Calculated properties

bare TiN(100) surface relative to an amorphous Si3N4 surface with NH2 and NH densities of 4.3 and 4.3 nm⁻², initial uptake of RuO4 after the inhibitor isopropanol (100 Pa; a full layer wherever it stays), precursor pressure of 10 Pa
functional: transition-state theory on optB88-vdW//r²SCAN+rVV10 (no better than guessing on published processes)
remark: r2SCAN+rVV10 missed its lab check on sticking probabilities; first steps on ideal surfaces, not a film's selectivity; one patch of a glass that a learned potential made; the limits are for a further step that takes 1 s or no time; the slab has a lower form; this approach missed its lab check on selectivity; uptake on Si3N4 is rough; uptake on TiN(100) is rough
log₁₀ of uptake rate on TiN(100) over Si3N4 (lower limit, 350 °C): 6.7
upper limit of the common logarithm of the ratio of the uptake rate on the (100) surface of TiN to that on Si3N4 at 350 °C: 8.4